First-principles data

Formula & Space group & Case & Functional & Remark & Result \\
\hline
CuBi2F8 & C2/m & - & SevenNet-l3i5 (machine-learned potential) & - & enthalpy of formation -2.15 eV/atom \\
BaAuP & I-4m2 & - & HSE06 & - & bulk elastic modulus 61 GPa \\
Cs2AuP & Cmcm & - & SG4 & - & softest optical mode frequency at q = 0 (negative if unstable) 34.31 cm⁻¹ \\
Ru5Al3 & Cmmm & - & PET-OMat-S (machine-learned potential) & not the ground state; without LO-TO splitting & maximum zone-center phonon frequency (no LO-TO splitting) 326 cm⁻¹ \\
AuAg2Sn2 & Pmma & using the AuCo2Sn2 cell parameters & r²SCAN & - & density of states N(E) averaged over approximately E_F ± 0.2 eV 0.310 states/eV per atom \\
TiRu3Al5 & Imm2 & - & GGA-PBEsol & - & mean atomic volume 16.6 Å^3/atom \\
Hf4S6SeTe & P3m1 & - & MS-B86bl & doubtful: it includes the strain energy of another functional's geometry & enthalpy of formation -1.40 eV/atom \\
BaSrZr2O6 & Pmm2 & - & GGA-PBEsol & - & static dielectric constant ε_0 117.8 \\